Computed values

Within PBEsol, TaW2CN2 in C2 (at 5 GPa) is found to have a near-Fermi-level density of states (DOS, window half-width ≈ 0.2 eV) of 0.305 states/eV per atom.

Within r2SCAN, Ni3InSn2 in P6/mmm (-3% biaxial strain in the (0001) plane) (remark: without LO-TO splitting) is found to have a highest-frequency Γ mode without LO–TO splitting of 284 cm-1.

Cd3HgS2Se2 in R3m was studied in r2SCAN+D3(BJ)-ATM, where its calculated band-gap energy equals 0.52 eV.

Within SCAN, GaAl5PAs5 in P3m1 is found to have a ΔEf of -0.58 eV/atom.